According to r2SCAN+U+rVV10, RbKMnCl<sub>6</sub> in P312 has an average Bader volume of Rb of 29.2 Å3, an average Bader volume of K of 21.1 Å3, an average Bader volume of Mn of 8.4 Å3 and an average Bader volume of Cl of 33.1 Å3.